Simulation summary

When the reaction N-H* + Ru(EtCp)(NC4H4) → N-Ru(EtCp)* + pyrrole (Ru(EtCp)(NC4H4) = (ethylcyclopentadienyl)(pyrrolyl)ruthenium) at a full inhibitor layer of acetic acid (bound by AcOH + NH2* → C2H3O2* + NH3; 4.3 per nm²) on amorphous Si₃N₄ surface with 4.3 NH₂ nm⁻² and 4.3 NH nm⁻² (lateral cell area: 1.16 nm²) is calculated with rev-vdW-DF2//r2SCAN+rVV10 (remark: not checked against measurements; its edge-sharing tetrahedra may be unusually reactive; one patch of a glass that a learned potential made; the slab has a lower form), the apparent barrier (transition state vs. separated reactants) is 1.53 eV, the ΔE‡ (from the adsorbed state) is 2.28 eV, the change in transition-state energy due to the inhibitor (inhibited − uninhibited, most favorable site on each) is 1.22 eV, the reaction energy from the separated reactants to the adsorbed products is 0.86 eV and the overall reaction energy, separated reactants to separated products is 1.85 eV.

When the reaction [C4H12NSi]* + Ru(chd)(CO)3 → [C4H12NSi]Ru(chd)(CO)2* + CO (Ru(chd)(CO)3 = tricarbonyl(1,3-cyclohexadiene)ruthenium) at a full inhibitor layer of bis(dimethylamino)dimethylsilane (bound by SiMe2(NMe2)2 + H* → SiC4H12N* + C2H7N; 2.1 per nm²), less one molecule per cell, on amorphous SiO₂ surface with an OH density of 4.1 nm⁻² (lateral cell area: 1.45 nm²) is calculated with r2SCAN+rVV10 (remark: not checked against measurements; an unconfirmed saddle; one patch of a glass that a learned potential made; the reference layer relaxed to a lower form; the slab has a lower form), the apparent barrier (transition state vs. separated reactants) is 1.32 eV and the ΔE‡ (from the adsorbed state) is 2.03 eV.